With MACE-MPA-0 (machine-learned potential), we obtain for Mn$_{3}$AgZn$_{2}$ (space group Cmmm) an E$_{form}$ of 0.13 eV per atom.

Calculations on ordered Hg$_{0.5}$Cd$_{0.5}$S$_{0.5}$Te$_{0.5}$ (space group P3m1) (+1.5% uniaxial strain along [11-20], other dimensions held) with Stillinger-Weber (force field) yield a min. optical phonon freq. at Γ (imag. as negative) of 59.73 cm-1.

Calculations on BaPbSr$_{2}$Hf$_{4}$O$_{12}$ (space group I4/mmm) (-0.5% biaxial strain in the (001) plane) with r²SCAN yield a volume per atom of 13.9 Å³/atom.

Calculations on a two-dimensional structure of Sb$_{2}$SeTe$_{2}$ (+0.8% biaxial strain in its plane) with PBEsol (remark: doubtful) yield an EA of 4.27 eV.

With PBE+U, we obtain for KBiV$_{2}$O$_{7}$ (space group Pmc2$_{1}$) an E$_{form}$ of -2.20 eV per atom.

Calculations on a sheet of V2MoReS8 with PBEsol yield an electronic DOS in a window of about ±0.2 eV centered on the Fermi energy of 0.367 states/eV per atom.

Calculations on Mg8S4Se3Te (space group P3m1) (+1.5% biaxial strain in the (0001) plane) with HSE06@PBE yield a calculated minimum direct band gap of 2.096 eV.

Calculations on CuMo (space group P4/mmm) with PBE yield an electronic DOS in a window of about ±0.2 eV centered on the Fermi energy of 0.711 states/eV per atom and an average Fermi velocity of 5.536 10⁵ m/s.